Computed values

crystal	symmetry	case	functional	result
Ca2ScNbO6	R-3	on the lattice of Sr2ScNbO6	SevenNet-l3i5 (machine-learned potential)	wavenumber of the lowest-lying optical phonon at the Brillouin zone centre (negative if imaginary) -72.70 cm^-1
LaRh2Si2C	I4/mmm	-	MS0	heat of formation -0.78 eV per atom